Relaxed structures from a DFT study of Ca on Al's site next to Ge on Al's site in AlN (P63mc)

They can include metastable forms, forms that only their symmetry keeps from distorting, and reference structures, such as a clean host or a free molecule. Many lattices were held, and may come from another functional. Learned potentials proposed many of the starting structures, and made any amorphous part.

A supercell with the defect (78 Al, 1 Ca, 1 Ge and 80 N atoms, charge +1, net moment 1 μB), relaxed in HSE06:
160
Lattice="-12.4285 0 0 6.2142 -5.3817 9.9579 -1.5536 13.4542 0" pbc="T T T"
Al -12.443 1.85 0.007
Al -9.298 1.803 0.005
Al -6.206 1.813 0.001
Al -3.106 1.863 0.003
Al -10.853 4.498 0.011
Al -7.768 4.481 0.002
Al -4.67 4.51 0.005
Al -12.409 7.149 0.01
Al -6.233 7.147 0.007
Al -9.316 7.174 0.004
Al -3.097 7.173 0
Al -4.7 9.735 0.032
Al -10.865 9.838 0.005
Al -1.496 9.813 0.005
Al -7.779 9.858 0.006
Ge -12.39 12.539 0.001
Al -9.31 12.579 0.016
Al -6.339 12.594 0.033
N -10.866 -0.9 1.883
N -7.761 -0.893 1.903
N -4.656 -0.897 1.904
N -9.317 1.786 1.897
N -6.208 1.793 1.899
N -3.104 1.802 1.906
N 0.006 1.793 1.903
N -10.865 4.487 1.915
N -7.764 4.485 1.905
N -4.661 4.492 1.904
N -1.552 4.486 1.898
N -9.317 7.178 1.909
N -6.218 7.176 1.908
N -3.104 7.186 1.898
N 0.009 7.171 1.913
N -10.868 9.871 1.901
N -7.766 9.871 1.905
N -4.659 9.87 1.903
N -1.544 9.869 1.899
N -1.559 -0.902 2.125
Al -10.875 0.92 2.502
Al -7.758 0.902 2.499
Al -4.649 0.907 2.501
Al -1.555 0.903 2.532
Al -9.314 3.584 2.487
Al -6.207 3.59 2.49
Al -3.107 3.594 2.493
Al -0.001 3.591 2.486
Al -10.865 6.279 2.503
Al -7.77 6.276 2.5
Al -4.657 6.282 2.488
Al -1.554 6.277 2.483
Al -9.316 8.965 2.5
Al -6.217 8.968 2.499
Al -3.097 8.973 2.499
Al 0.006 8.967 2.491
Al -1.569 11.648 2.544
Al -10.848 11.652 2.507
Al -7.765 11.661 2.507
Al -4.666 11.658 2.563
N -9.318 -1.784 4.387
N -6.215 -1.787 4.393
N -3.131 -1.808 4.442
N 0.032 -1.803 4.427
N -7.763 0.897 4.394
N -4.656 0.896 4.396
N -1.554 0.923 4.428
N 1.556 0.891 4.39
N -9.315 3.575 4.38
N -6.208 3.585 4.388
N -3.11 3.592 4.393
N -0.003 3.585 4.382
N -7.772 6.279 4.408
N -4.657 6.28 4.386
N -1.56 6.277 4.38
N 1.56 6.28 4.418
N -9.319 8.97 4.405
N -6.21 8.972 4.388
N -3.103 8.977 4.396
N 0.001 8.975 4.38
Al 1.555 4.461 4.946
Al -0.016 7.184 4.946
Al -7.764 -0.893 4.99
Al -4.667 -0.891 5.005
Al -1.551 -0.893 4.953
Al 1.563 -0.894 5.006
Al -9.316 1.787 4.983
Al -6.208 1.793 4.983
Al -3.109 1.802 4.994
Al 0.002 1.796 4.989
Al -7.764 4.47 4.966
Al -4.659 4.485 4.975
Al -1.555 4.483 4.971
Al -9.316 7.182 5.003
Al -6.206 7.178 4.959
Al -3.106 7.179 4.97
Al -7.758 9.876 4.974
Al -4.66 9.861 5.001
Al -1.546 9.864 4.997
Al 1.548 9.874 4.973
N 1.549 4.447 6.841
N -0.031 7.19 6.84
N -6.191 -3.574 6.862
N -3.103 -3.593 6.899
N 0.001 -3.588 6.893
N 3.089 -3.571 6.856
N -7.764 -0.899 6.888
N -4.658 -0.89 6.894
N -1.552 -0.9 6.872
N 1.557 -0.888 6.893
N -6.208 1.787 6.88
N -3.109 1.798 6.891
N 0.003 1.786 6.884
N 3.111 1.789 6.884
N -7.763 4.462 6.861
N -4.66 4.488 6.883
N -1.552 4.485 6.875
N -6.195 7.186 6.853
N -3.109 7.18 6.872
N -9.327 7.171 6.96
Al 1.495 6.243 7.314
Al -7.714 6.249 7.42
Al -4.653 6.28 7.433
Al -1.565 6.277 7.446
Al -6.213 8.97 7.437
Al -6.205 -1.784 7.481
Al -3.101 -1.789 7.463
Al -0.001 -1.786 7.465
Al 3.105 -1.783 7.479
Al -7.761 0.896 7.472
Al -4.656 0.898 7.479
Al -1.555 0.889 7.46
Al 1.555 0.901 7.477
Al -6.206 3.574 7.468
Al -3.105 3.586 7.467
Al -0.01 3.571 7.454
Al 3.111 3.582 7.451
Al -3.101 8.971 7.47
Al 0.004 8.976 7.46
Al 3.107 9.04 7.457
N 1.176 6.059 9.217
N 4.659 -4.231 9.291
N -7.53 6.157 9.286
N -4.657 -4.513 9.373
N -1.544 -4.483 9.374
N 1.567 -4.485 9.37
N -6.18 -1.753 9.378
N -3.104 -1.803 9.371
N 0.001 -1.785 9.37
N 3.085 -1.738 9.372
N -4.642 0.896 9.378
N -1.561 0.886 9.367
N 1.551 0.921 9.377
N 4.668 0.906 9.373
N -6.179 3.542 9.371
N -3.105 3.589 9.369
N -0.036 3.551 9.36
N 3.116 3.611 9.364
N -4.63 6.288 9.369
N -1.595 6.268 9.354
Ca 2.999 7.129 9.858
Al 4.664 -0.89 9.956
